We ran r²SCAN-L on Fe₃Pt₃Sb₂As [P-6, hexagonal] (fixed Fe₃Ni₃Sb₂As cell) and found that its net moment is 0.8 μB per atom.

We ran DFT-PBEsol on SrPtGe₃ [I4mm, tetragonal] and found that its energy of formation is -0.7 eV per atom.